First-principles data

We ran r²SCAN on RaMg(CO3)2 (space group #166) and found that its ΔHf is -2.3 eV atom⁻¹.
We ran r2SCAN+rVV10 on YCCl (space group #12) and found that its ΔHf is -1.5 eV atom⁻¹.